Rh (Fm-3m), under a constant hydrostatic pressure of 8 GPa, in tension along [100], other stresses relaxed, stress and strain counted from the hydrostatic state | r²SCAN (remark: run without spin, though a magnetic state lies lower at the highest stress; past the first instability in r2SCAN) | bond length d of the most stretched Rh–Rh pair at a tensile strain of 27.5% 2.982 Å | bond length d of the most stretched Rh–Rh pair at a tensile strain of 30% 3.016 Å | bond length d of the most stretched Rh–Rh pair at a tensile strain of 32.5% 3.051 Å | bond length d of the most stretched Rh–Rh pair at a tensile strain of 35% 3.087 Å | bond length d of the most stretched Rh–Rh pair at a tensile strain of 37.5% 3.123 Å | bond length d of the most stretched Rh–Rh pair at a tensile strain of 40% 3.159 Å